r2SCAN+D3(BJ) gives a (101̄0) slab of Hf₆NO (R3̄, #148) (slab thickness = 8.0 Å) (remark: doubtful: it includes the strain energy of another functional's geometry) an E_surf of 2.55 J m⁻².
DFT (PBEsol) gives a neutral Si-on-Fe antisite (14-fold site) in Fe5Al2Si (Fmmm) (32-atom cell) (remark: doubtful: the average over energy may be far from the value at the Fermi level itself, and can even change the other way) a density of states within about 0.4 eV of the Fermi energy of 0.738 states/eV per atom.
r2SCAN+SOC gives Te(Se) in Ti₃NSe (Cmcm, #63) (substitution level 1/6) a density of states within about 0.4 eV of the Fermi energy of 0.613 states/eV per atom.
WC predicts that V(Se)[0] (site 3 of 4) in Sn₄PbMgSe₆ (P2/m, #10) (relative to the pure elements, supercell of 24 atoms) (remark: doubtful: it includes the strain energy of another functional's geometry) has a formation enthalpy of 2.41 eV.
DFT (r2SCAN) gives V(Sn)[0] (5-fold site) in BiSn₃Rh₄Sr₂ (P4̄m2, #115) (calculated in a cell of 30 atoms) an average outward relaxation of the first-neighbor shell around the defect of -0.192 angstrom and a greatest distance moved by any host atom of 0.272 angstrom.
BEEF-vdW predicts that Se(Ir) in rutile-type iridium oxide (x_Se = 25%) has a density of states within about 0.4 eV of the Fermi energy of 0.502 states/eV per atom.
HSEsol predicts that the (010) surface of PbSn5Te6 (C2/m) (13.4 Å film) has a calculated band gap of 0.77 eV.
DFT (r2SCAN) gives AgAu₄Ni (P4/mmm, #123) an average volume per atom of 16.3 Å^3/atom.
WC gives Ni₂InTiO₆ (R3, #146) a density of states within about 0.4 eV of the Fermi energy of 0.274 states/eV per atom, a spin polarization near the Fermi level of 55.94 % and a largest single-site spin moment (m_max) of 1.173 μB.
hybrid DFT (HSE06) predicts that V(Pt)[0] in SnPtHf₆ (Pm3̄, #200) (calculated in a cell of 32 atoms) has a density of states within about 0.4 eV of the Fermi energy of 0.727 states/eV per atom.
r2SCAN+rVV10 gives Zn(Cu) in Cu₂V₃ (I4/mmm, #139) (substitution level 1/10) a substitution energy E_sub of -0.13 eV.
rVV10 gives CoTeI (C2/m) an average volume per atom of 26.7 Å^3/atom.